## interstitial O near a-SiO2 on a-InGaZnO4, model 2, within amorphous SiO2, 0.4 Å off interface 2, attached to 2 O in charge state q = +2, to 1 Si and 2 Zn in charge state q = -2
HISS results
remark: one site in one model; the same calculation in HSE06 missed its lab check
transition level above valence band of amorphous InGaZnO4 (+2/+1): 1.74 eV
transition level above valence band of amorphous InGaZnO4 (+1/0): 1.73 eV

## Zn on Hf's site near the interface of amorphous HfO2 on amorphous InGaZnO4, 0.5 Å into the amorphous HfO2 from interface 2, at a site bonded to 8 O
DFT-HSE06 results
remark: one site in one model; a metastable level; includes a wider rearrangement of the stack; involves a charge at which the stack's own anions bond to each other; not converged with the cell's size; this method missed its lab check
transition level above valence band of amorphous InGaZnO4 (+2/+1): 1.54 eV
transition level below conduction band of amorphous InGaZnO4 (+2/+1): 1.08 eV
transition level above valence band of amorphous HfO2 (+2/+1): 1.03 eV
transition level below conduction band of amorphous HfO2 (+2/+1): 4.53 eV
transition level above valence band of amorphous InGaZnO4 (+1/0): 1.29 eV
transition level below conduction band of amorphous InGaZnO4 (+1/0): 1.33 eV

## substitutional nitrogen (N_O) with additional hydrogen near the a-Al2O3/a-InGaZnO4 heterointerface, in the amorphous InGaZnO4, 2.7 Å away from interface 2
DFT-r2SCAN results
remark: one site in one model; a metastable level in HSE06; the glass itself may hold the carrier; the passivant doesn't stay bonded at the defect; a nearby site is lower; a lower state of another sort isn't counted; includes a wider rearrangement of the stack; an unsure charge correction; the same calculation in HSE06 missed its lab check
transition level above valence band of amorphous InGaZnO4 (+6/+5): 0.91 eV
transition level above valence band of amorphous InGaZnO4 (+5/+4): 0.76 eV